Computed values

According to r²SCAN + T-matrix and Boltzmann transport, Ga-site Ba (BaGa) in β-Ga2O3 (C2/m, no. 12) (tetrahedral Ga position, defect charge -1, defect conc. 1E20/cm³, carrier–phonon scattering omitted) (remark: this method missed its lab check on dopants that give free carriers; the defect's scattering is probably a little low; the longest shear waves are probably too slow) has an average rate of phonon scattering by defects at 1 THz of 4.1 ns⁻¹.